First-principles data

[r²SCAN] orthorhombic IrInGa in Pnma, No. 62: colour CIELAB (L*) = 75, colour CIELAB (a*) = -1, colour CIELAB (b*) = 3, colour CIELAB (C*) = 3
[r²SCAN] hexagonal MgRh₆Ge₃P in P-6m2, No. 187: colour CIELAB (L*) = 76, colour CIELAB (a*) = -2, colour CIELAB (b*) = 7, colour CIELAB (C*) = 8
[r²SCAN] tetragonal CaLaMg₂ in P4/mmm, No. 123: colour CIELAB (L*) = 81, colour CIELAB (a*) = -6, colour CIELAB (b*) = 6, colour CIELAB (C*) = 8
[r²SCAN] tetragonal La₂Ni₄RhSb₃ in P-4m2, No. 115: colour CIELAB (L*) = 73, colour CIELAB (a*) = -1, colour CIELAB (b*) = 1, colour CIELAB (C*) = 2
[r²SCAN] Co2Zn in I4/mmm: colour CIELAB (L*) = 81, colour CIELAB (a*) = -3, colour CIELAB (b*) = 5, colour CIELAB (C*) = 6
[r²SCAN] monoclinic LaY₄Se₅ in C2/m, No. 12: colour CIELAB (L*) = 76, colour CIELAB (a*) = 3, colour CIELAB (b*) = 42, colour CIELAB (C*) = 42
[r²SCAN] orthorhombic LaY₂Mg₃Rh₂Pt in Amm2, No. 38: colour CIELAB (L*) = 80, colour CIELAB (a*) = -1, colour CIELAB (b*) = 2, colour CIELAB (C*) = 2
[r²SCAN] tetragonal Sr₂Mg₄Zn₃Al in P-4m2, No. 115: colour CIELAB (L*) = 82, colour CIELAB (a*) = 5, colour CIELAB (b*) = 3, colour CIELAB (C*) = 6
[r²SCAN] Zr2Zn3Al in Pmm2: colour CIELAB (L*) = 75, colour CIELAB (a*) = -1, colour CIELAB (b*) = 7, colour CIELAB (C*) = 7
[r²SCAN] orthorhombic YPd₂Al₄ in Pnma, No. 62: colour CIELAB (L*) = 75, colour CIELAB (a*) = 5, colour CIELAB (b*) = 4, colour CIELAB (C*) = 6
[r²SCAN] AlTi3N2 in P63/mmc: colour CIELAB (L*) = 80, colour CIELAB (a*) = 1, colour CIELAB (b*) = 0.00, colour CIELAB (C*) = 1
[r²SCAN] tetragonal La₂Pt₃Ge₄Si in P-4m2, No. 115: colour CIELAB (L*) = 78, colour CIELAB (a*) = 3, colour CIELAB (b*) = 2, colour CIELAB (C*) = 4
[r²SCAN] orthorhombic Mg₅Au₆Zn in Immm, No. 71: colour CIELAB (L*) = 95, colour CIELAB (a*) = -1, colour CIELAB (b*) = 0.00, colour CIELAB (C*) = 1
[r²SCAN] thiospinel Ni₂CoS₄: colour CIELAB (L*) = 75, colour CIELAB (a*) = -2, colour CIELAB (b*) = 1, colour CIELAB (C*) = 2
[r²SCAN] tetragonal Ca₂CoPdN in P4/mmm, No. 123: colour CIELAB (L*) = 73, colour CIELAB (a*) = 5, colour CIELAB (b*) = -4, colour CIELAB (C*) = 6
[r²SCAN] orthorhombic Ca₂LaS₃ in Immm, No. 71: colour CIELAB (L*) = 34, colour CIELAB (a*) = 11, colour CIELAB (b*) = -4, colour CIELAB (C*) = 12